With vdW-DF2, we obtain for La2NiCd4Ge2 (I4/mmm) (at the lattice parameters of La2NiAl4Ge2) a density of states within about 0.2 eV of the Fermi energy of 0.449 states/eV per atom. Calculations on Nb (Fd-3m) with AM05 yield a density of states within about 0.2 eV of the Fermi energy of 0.984 states/eV per atom. Calculations on Ta3Nb2C5 (Immm) (+0.75% biaxial strain in the (010) plane) with r²SCAN-L yield a density of states within about 0.2 eV of the Fermi energy of 0.345 states/eV per atom. Calculations on V2MoNi (P4/mmm) (at 6 GPa) with LDA yield a density of states within about 0.2 eV of the Fermi energy of 1.254 states/eV per atom and a ⟨v_F⟩ of 2.481 10⁵ m/s. Calculations on Fe5Pt4Ni (Pmmm) with PBEsol yield a density of states within about 0.2 eV of the Fermi energy of 0.644 states/eV per atom, a spin polarization ratio near the Fermi energy of -38.48 % and a largest atomic spin magnetic moment of 2.856 μB. With LDA, we obtain for NaCl-type uranium monoantimonide a density of states within about 0.2 eV of the Fermi energy of 4.071 states/eV per atom, a ⟨v_F⟩ of 0.871 10⁵ m/s, a spin polarization ratio near the Fermi energy of 83.91 %, a G_H of 28.23 GPa, an E_VRH of 76.19 GPa and an elastic stiffness constant C11 of 243.2 GPa.